Simulation summary

Calculations on GaIn2N3 in Cmcm, #63 with DFT-HSE06 yield a computed Eg^dir of 1.246 eV.

Calculations on alpha-cristobalite silica in P41212, #92 with PBE0 yield a computed band-gap energy of 8.4 eV. Experiment gives SiO2 (phase not stated) a band gap of 9.0 eV (300 K).